| crystal | space group | case | functional | remark | Sb 3d core-level binding energy shift relative to substitutional Sb on the Ge site in charge state +1 [eV] |
|---|---|---|---|---|---|
| diamond-cubic germanium | Fd-3m, no. 227 | hydrogen–antimony complex (H(i)–Sb(Ge)), at the measured lattice, charge 0, atom: Sb with 4 Ge at 2.62 to 3.03 Å, part of the defect | HSE06 ΔSCF on r²SCAN geometries | such values missed their lab check, which had only other elements; one k-point can split like atoms by about 0.3 eV | -0.81 |